We ran Boltzmann transport at a constant relaxation time (r²SCAN's bands fitted to HSE06's, with spin-orbit coupling) on Mo3S4Se2 [C2/c, no. 15] (temperature: 600, bands: hse06, doping: 21) and found that its CRTA Seebeck coefficient α at an n-type doping level of 10²¹ cm⁻³ and 600 K is -123 μV/K, its inertial (conductivity) effective mass at 10²¹ electrons/cm³ and 600 K is 0.83 m_0, its Fermi surface complexity factor at an electron concentration of 10²¹ cm⁻³ and 600 K is 4.7, its maximum n-type power factor at 600 K (τ = 10 fs) is 51.7 μW/(cm K²), its (S²σ)_max for electron doping along the highest-PF axis (CRTA, τ = 10 fs, T = 600 K) is 62.6 μW/(cm K²) and its n-type power factor anisotropy at 600 K (best-axis peak over worst-axis value at the same doping) is 1.9. We ran r²SCAN+rVV10 on Ge2PtSr2Zn [Pmmn, no. 59] and found that its maximum on-site magnetic moment is 0.11 μ_B, its magnetisation μ0M is 0.04 T and its modulus of the electron spin polarization P(EF) is 40 %. When GeO4Po [I41/a, no. 88] is calculated with r²SCAN, the volumetric mass density is 8.10 g/cm3 and the atomization energy per atom is 4.35 eV per atom. When Ge(NH2)2 [Cmc21] is calculated with the Bethe-Salpeter equation (on r²SCAN's bands), the energy separation from S1 to the first bright excitonic state is 0.000 meV and the energy of the first non-dark singlet exciton relative to the lowest singlet is 0.000 meV. When LiMgO4V [Imma, no. 74] is calculated with r²SCAN, of the electrons alone, the optical refractive index is 1.893 and the n_max − n_min is 0.044. When Na2CaHg [P4mm] is calculated with r²SCAN+rVV10, from the optical spectrum, the Drude plasma frequency is 4.52 eV. When AgAu3S2 [R-3m, no. 166] is calculated with r²SCAN+rVV10, the V/N is 22.7 A^3/atom. We ran GGA-PBEsol on ClSZr [Pmmn, no. 59] and found that its volumetric mass density is 3.86 g/cm3 and its DOS at the Fermi level is 0.38 per eV per atom. When AcH2Pt [R-3m, no. 166] is calculated with r²SCAN, the net magnetic moment μ is 0.00 μB/atom. In experiments on GaHO2 (orthorhombic, Pnma), the density is 5.23 g/cm³ (298 K). When GaHO2 [R3m, no. 160] is calculated with r²SCAN+D4, the volumetric mass density is 4.90 g/cm3 and the formation energy with respect to competing phases is 29 meV atom⁻¹. When GeTi [Cmcm, no. 63] (element: Ge) is calculated with PBEsol, harmonic, the one-dimensional root mean square displacement of germanium atoms at 298 K (PBEsol) is 0.070 angstrom. We ran r²SCAN on CGeTh3 [Pm-3m, no. 221] and found that its V/N is 25.0 A^3/atom. We ran r²SCAN on ZrOSe [Pnma] and found that its net magnetic moment μ is 0.00 μB/atom. When Ba3Pb3SiSr [Imm2, no. 44] is calculated with r²SCAN with the coupling to phonons, the electronic specific heat coefficient γ calculated with r2SCAN is 6.27 mJ/(mol K²). We ran HSE on Cl6Pb2Sr [P-62m, no. 189] and found that its calculated energy band gap is 4.11 eV. When Nb2S4IBr3 [Cm] is calculated with r²SCAN+rVV10, the VB1–VB2 splitting at the VBM is 0.50 eV, the closest approach in energy of the next band to the lowest conduction band in the vicinity of the CBM is 0.23 eV, the smallest separation ΔE_min to the next band for near-edge hole states is 0.39 eV and the hole effective mass averaged in the layer plane is 0.55 m_0.